First-principles data

According to r2SCAN, Zr4CuP [P4/mcc] has a cell volume per atom of 18.9 Å³/atom. According to r2SCAN, YSc6Hf2 [P-6m2] has a ΔE$_f$ of 0.07 eV atom⁻¹. At the r2SCAN shifted to the HSE06 gap level, Y3NS3 [Pnma] shows a computed blueshift of the absorption onset from the bandgap of 0.51 eV, an absorption threshold for vertical transitions at α = 10 μm⁻¹ of 3.53 eV, a coefficient of direct absorption for 589 nm light of 0.00 per μm and a photovoltaic efficiency limit of a 0.5 μm film from direct optical transitions of 6.0 %. According to r2SCAN, Rb3YF6 [I4/mmm] has an average QTAIM atomic volume of Rb of 30.0 Å³, an average QTAIM atomic volume of Y of 12.2 Å³ and an average QTAIM atomic volume of F of 19.7 Å³. According to r2SCAN, Sn$_7$Pt$_2$Sr$_3$ [Cmmm, #65] has a ρλ along the worst axis of 36.0 ×10⁻¹⁶ Ω m². According to r2SCAN, NpCe$_2$N$_4$ [Pbam, #55] has a magnetic moment per atom of 0.43 μ_B/atom. At the r2SCAN level, TiIr6Zn5 [Cmmm] shows a Ti 3d orbital occupancy per atom of 2.8, an occupied Ti 3d band center relative to the Fermi level of -2.90 eV, an Ir 5d orbital occupancy per atom of 8.3, an occupied Ir 5d band center relative to the Fermi level of -2.55 eV, a Zn 3d orbital occupancy per atom of 9.9 and an occupied Zn 3d band center relative to the Fermi level of -6.91 eV. According to r2SCAN, V$_3$TiC$_2$As$_2$ [P3m1, #156] has an electric field gradient (EFG) V$_{zz}$ at titanium nuclei of 1.44 ×10²¹ V/m², a η of the EFG at Ti of 0.00, a Ti quadrupolar coupling constant C$_Q$ (absolute value) of 8.60 MHz and a highest ν$_{NQR}$(Ti) of 1.84 MHz. According to HSE06, CuInZrSe3 [P21/m] has a computed energy band gap of 0.81 eV. According to r2SCAN, SnCo$_2$La$_2$ [C2/c, #15] has a mean net atomic charge of La from Bader analysis of 1.25 e, a mean net atomic charge of Co from Bader analysis of -0.76 e and a mean net atomic charge of Sn from Bader analysis of -0.97 e. According to r2SCAN, CuCoTi$_2$ [P4/mmm, #123] has a volume-specific absorption cross-section σ$_{abs}$/V of a small sphere in H₂O (400–700 nm) of 12 μm²/μm³ and a volume-specific absorption cross-section σ$_{abs}$/V of a small sphere in H₂O (700–1350 nm) of 7.3 μm²/μm³. According to HSE06, C$_{14}$H$_{14}$Cl$_4$O [P$\bar{1}$, #2] has a computed energy band gap of 4.99 eV. At the r2SCAN level, the 99Ru Mössbauer effect in Ru$_2$CaSiAs [I4mm, #107] shows a Ru Mössbauer shift δ (w.r.t. Ru metal) of -0.45 mm/s, a Ru quadrupole coupling constant of 0.35 mm/s, an electric field gradient (EFG) V$_{zz}$ at ruthenium nuclei of 4.48 ×10²¹ V/m² and a η of the EFG at Ru of 0.74. At the r2SCAN+U+rVV10 level, Rb2CuICl3 [Aea2] shows a ΔE$_f$ of -1.49 eV atom⁻¹. At the r2SCAN+rVV10 level, the 119Sn Mössbauer effect in VSnInF$_6$ [P1, #1] shows an isomer shift (IS) at the Sn site relative to CaSnO$_3$ or SnO$_2$ of 3.75 mm/s, a QS(Sn) of 1.35 mm/s, an electric field gradient (EFG) V$_{zz}$ at tin nuclei of -16.2 ×10²¹ V/m² and a η of the EFG at Sn of 0.20. At the r2SCAN level, Pt$_8$MgY$_3$ [R3m, #160] shows an ε$_1$ at 633 nm of 8.8 and an imaginary part of the dielectric constant at a wavelength of 633 nm of 23. At the r2SCAN+U level, LaMn4O(BO3)3 [Cm] shows an electron density-of-states effective mass of 0.52 m₀, an effective density of states for electrons at T = 300 K of 9.5e+18 cm⁻³, a CB1–CB2 separation within the CBM spin channel of 0.77 eV, an effective mass of holes of 8.5 m₀, a m$_h$* (DOS) of 13 m₀ and an effective valence band density of states (300 K) of 1.2e+21 cm⁻³. At the r2SCAN level, Zn$_2$AuMg$_6$ [P$\bar{3}$m1, #164] shows a ρλ along the worst axis of 14.5 ×10⁻¹⁶ Ω m². At the r2SCAN level, LiBi2PdO6 [R3] shows a computed min. direct gap of 0.46 eV and a computed band gap with SOC of 0.36 eV. According to r2SCAN+rVV10, Ag$_2$GeSbTe$_4$ [P2/m, #10] has an ε$_1$ at 633 nm of 21 and an imaginary part of the dielectric constant at a wavelength of 633 nm of 35. According to r2SCAN shifted to the HSE06 gap, Rh$_2$Na$_2$GeSe$_6$ [C2/m, #12] has a RI (λ = 589 nm, ⊥ ab plane) of 3.33, a real part of the refractive index for E ∥ b at 589 nm of 4.41 and a n (E ∥ a, λ = 589 nm) of 4.70. According to r2SCAN, ZnPtRhZr [I$\bar{4}$m2, #119] has a B$_0$ of 192 GPa. At the r2SCAN+rVV10 level, AuAsSe [Cm, #8] shows a plasma frequency ω$_p$ of 2.85 eV, a root-mean-square Fermi velocity of 6.55 ×10⁵ m/s, a ρλ of 42.1 ×10⁻¹⁶ Ω m², a lowest Drude plasma frequency of 1.70 eV, a largest principal value of ω$_p$ of 3.33 eV and a resistivity–mean free path product along the best axis of 32.4 ×10⁻¹⁶ Ω m². At the r2SCAN+U level, CoAs$_2$O$_6$ [P$\bar{3}$1m, #162] shows a cell volume per atom of 9.9 Å³/atom.